DFT results

Within r2SCAN, CsCuF$_{3}$ (101) (P4/mbm) (8.4 Å slab) is found to have an avg. NN distance r$_{NN}$ of 2.092 angstrom, a distance between the top and bottom atomic planes of the slab of 8.110 angstrom and a separation of the closest pair of atoms of 1.789 angstrom.
Co$_{3}$Al (110) (Fm$\bar{3}$m) (7.9 Å slab) was studied in PBEsol, where its avg. NN distance r$_{NN}$ equals 2.366 angstrom, its distance between the top and bottom atomic planes of the slab equals 6.258 angstrom and its separation of the closest pair of atoms equals 2.336 angstrom.
V$_{4}$AlC$_{2}$P (11$\bar{2}$0) (P$\bar{6}$m2) (5.9 Å slab) was studied in r2SCAN, where its avg. NN distance r$_{NN}$ equals 2.087 angstrom, its distance between the top and bottom atomic planes of the slab equals 5.231 angstrom and its separation of the closest pair of atoms equals 1.925 angstrom.
Within HSE06, K$_{2}$CdCl$_{4}$ (100) (C2/m) (11.5 Å slab) is found to have an avg. NN distance r$_{NN}$ of 2.772 angstrom, a distance between the top and bottom atomic planes of the slab of 9.441 angstrom and a separation of the closest pair of atoms of 2.573 angstrom.
The (001) surface of CrCo2 (Cmcm) (9.8 Å film) was studied in r2SCAN (remark: doubtful), where its avg. NN distance r$_{NN}$ equals 2.411 angstrom, its distance between the top and bottom atomic planes of the slab equals 8.211 angstrom and its separation of the closest pair of atoms equals 2.393 angstrom.
CuZnBi (110) (F$\bar{4}$3m) (10.9 Å slab) was studied in r2SCAN, where its avg. NN distance r$_{NN}$ equals 2.589 angstrom, its distance between the top and bottom atomic planes of the slab equals 9.579 angstrom and its separation of the closest pair of atoms equals 2.439 angstrom.
The (100) surface of CdVO3 (Pnma) (14.3 Å film) was studied in HSE06, where its avg. NN distance r$_{NN}$ equals 1.859 angstrom, its distance between the top and bottom atomic planes of the slab equals 12.45 angstrom and its separation of the closest pair of atoms equals 1.654 angstrom.
AuInSb (11$\bar{2}$0) (P3m1) (8.1 Å slab) was studied in r2SCAN, where its avg. NN distance r$_{NN}$ equals 2.760 angstrom, its distance between the top and bottom atomic planes of the slab equals 6.033 angstrom and its separation of the closest pair of atoms equals 2.715 angstrom.
BaIr$_{2}$In$_{5}$ (100) (Immm) (10.9 Å slab) was studied in r2SCAN, where its avg. NN distance r$_{NN}$ equals 2.763 angstrom, its distance between the top and bottom atomic planes of the slab equals 9.517 angstrom and its separation of the closest pair of atoms equals 2.593 angstrom.
Within r2SCAN, ScNi$_{2}$Al$_{2}$ (100) (P4/nmm) (3.8 Å slab) is found to have an avg. NN distance r$_{NN}$ of 2.423 angstrom, a distance between the top and bottom atomic planes of the slab of 2.781 angstrom and a separation of the closest pair of atoms of 2.365 angstrom.
A (11-20) film of SrHgO2 (about 12 Å thick, with Cd for the outermost Hg) was studied in PBEsol, where its avg. NN distance r$_{NN}$ equals 2.080 angstrom, its distance between the outermost atomic planes equals 9.384 angstrom and its substituent–host NN distance in the slab equals 1.949 angstrom.
Within HSE06, the (010) surface of InAl2P2As (Cm) (10.0 Å film) is found to have an avg. NN distance r$_{NN}$ of 2.391 angstrom, a distance between the top and bottom atomic planes of the slab of 8.519 angstrom and a separation of the closest pair of atoms of 2.313 angstrom.
Hf$_{2}$NiC (110) (Cmcm) (9.8 Å slab) was studied in r2SCAN, where its avg. NN distance r$_{NN}$ equals 2.272 angstrom, its distance between the top and bottom atomic planes of the slab equals 9.248 angstrom and its separation of the closest pair of atoms equals 2.086 angstrom.
orthorhombic erbium manganite (001) (5.2 Å slab) was studied in PBEsol, where its avg. NN distance r$_{NN}$ equals 1.933 angstrom, its distance between the top and bottom atomic planes of the slab equals 4.238 angstrom and its separation of the closest pair of atoms equals 1.817 angstrom.
Within HSE06, SnTiO$_{3}$ (010) (P2$_{1}$/m) (5.6 Å slab) is found to have an avg. NN distance r$_{NN}$ of 1.867 angstrom, a distance between the top and bottom atomic planes of the slab of 4.458 angstrom and a separation of the closest pair of atoms of 1.739 angstrom.
CdHg$_{2}$Se$_{3}$ (010) (Cc) (13.0 Å slab) was studied in r2SCAN, where its avg. NN distance r$_{NN}$ equals 2.609 angstrom, its distance between the top and bottom atomic planes of the slab equals 11.36 angstrom and its separation of the closest pair of atoms equals 2.587 angstrom.
Within r2SCAN, NaRhSe$_{2}$ (11$\bar{2}$0) (R$\bar{3}$m) (9.4 Å slab) is found to have an avg. NN distance r$_{NN}$ of 2.569 angstrom, a distance between the top and bottom atomic planes of the slab of 7.872 angstrom and a separation of the closest pair of atoms of 2.373 angstrom.
Within r2SCAN, the (010) surface of Y3Co2Sn3 (C2/m) (6.5 Å film) is found to have an avg. NN distance r$_{NN}$ of 2.661 angstrom, a distance between the top and bottom atomic planes of the slab of 4.476 angstrom and a separation of the closest pair of atoms of 2.421 angstrom.
The (100) surface of MnPt7Ge2 (I4/mmm) (7.9 Å film) was studied in r2SCAN, where its avg. NN distance r$_{NN}$ equals 2.530 angstrom, its distance between the top and bottom atomic planes of the slab equals 6.307 angstrom and its separation of the closest pair of atoms equals 2.439 angstrom.
Within r2SCAN, Sc$_{2}$Ag$_{3}$Ga$_{2}$ (100) (Cmmm) (10.3 Å slab) is found to have an avg. NN distance r$_{NN}$ of 2.715 angstrom, a distance between the top and bottom atomic planes of the slab of 8.722 angstrom and a separation of the closest pair of atoms of 2.508 angstrom.
MgSc$_{2}$O (11$\bar{2}$0) (R3m) (9.6 Å slab) was studied in r2SCAN, where its avg. NN distance r$_{NN}$ equals 2.375 angstrom, its distance between the top and bottom atomic planes of the slab equals 8.148 angstrom and its separation of the closest pair of atoms equals 2.019 angstrom.
Within r2SCAN, the (100) surface of NiCu2Al (I4/mmm) (5.3 Å film) is found to have an avg. NN distance r$_{NN}$ of 2.451 angstrom, a distance between the top and bottom atomic planes of the slab of 3.477 angstrom and a separation of the closest pair of atoms of 2.404 angstrom.
Within r2SCAN+rVV10, a sheet of Tl5InS4 (C2/m) (1 layer) is found to have an avg. NN distance r$_{NN}$ of 2.775 angstrom, a distance between the outermost atomic planes of 6.459 angstrom, an a-axis length of 3.933 angstrom and a cell length b of 8.274 angstrom.
A (100) thin film of CaRuP (roughly 12 angstroms thick, using the ordered phase's crystallographic axes, outermost calcium atoms replaced by lanthanum) was studied in PBEsol, where its avg. NN distance r$_{NN}$ equals 2.518 angstrom, its distance between the outermost atomic planes equals 10.84 angstrom and its substituent–host NN distance in the slab equals 2.769 angstrom.